Calculated properties

With rVV10, we obtain for PbZnSe2 (space group P-6m2) a volume per atom of 31.6 Å³ per atom.

With PBEsol, we obtain for Sn5S2Se3 (space group Immm) (at p = 0.5 GPa) a volume per atom of 25.0 Å³ per atom.